DFT results

Q: What does DFT-r2SCAN give for monoclinic K₂Ag₂CuPdS₄ (Cm) (remark: doubtful: the cell's symmetry or starting geometry may have kept it from a lower structure)?
A: The D_calc is 4.783 g cm⁻³, the mean nearest-neighbour (NN) spacing is 2.557 Å, the unit-cell edge length a is 11.40 Å, the b lattice parameter is 3.508 Å, the lattice constant c is 10.28 Å and the lattice parameter β (conventional cell) is 91.12 deg.

Q: What does rev-vdW-DF2 give for trigonal In₂Zn₂O₅ (P3̄m1)?
A: The D_calc is 6.702 g cm⁻³, the mean nearest-neighbour (NN) spacing is 2.144 Å, the unit-cell edge length a is 3.248 Å and the average distance from the In site to its 3 nearest neighbors is 2.063 Å.

Task: estimate the DFT-r2SCAN result for orthorhombic MgAuSn₂ (Cmcm).
Answer: D_calc 8.180 g cm⁻³, mean nearest-neighbour (NN) spacing 2.849 Å, unit-cell edge length a 4.182 Å, b lattice parameter 10.34 Å, lattice constant c 8.615 Å and average distance from the Au site to its 9 nearest neighbors 2.937 Å

Task: estimate the DFT-r2SCAN result for tetragonal Cd₈Ge (I4/mmm).
Answer: D_calc 8.341 g cm⁻³, mean nearest-neighbour (NN) spacing 3.104 Å, unit-cell edge length a 9.324 Å, lattice constant c 4.451 Å and average distance from the Cd site to its 12 nearest neighbors 3.122 Å